Calculations on Pt2PdMn3 (#156) (ferromagnetic (11-20) planes stacked antiferromagnetically) with GGA-PBEsol yield a density of 13.25 g/cm³ and a mean distance to the nearest neighbour of 2.533 Å.